First-principles data

We ran r²SCAN on Ba₃BiRu₂O₉ (space group #164) and found that its average atomic basin volume of barium from Bader analysis is 22.2 Å3, its average atomic basin volume of bismuth from Bader analysis is 15.2 Å3, its average atomic basin volume of ruthenium from Bader analysis is 10.3 Å3 and its average atomic basin volume of oxygen from Bader analysis is 12.7 Å3.